Calculated properties

PBEsol run on HfSnO4 [Cmmm], +2% biaxial strain in the (001) plane finished: strain-induced change in total energy = 9.766 meV per atom, half-trace of the in-plane stress tensor (compression negative) = 6.496 GPa
LDA run on Zr2HfS6, isolated sheet, +3% in-plane uniaxial strain perpendicular to the shortest lattice vector finished: electron affinity = 5.50 eV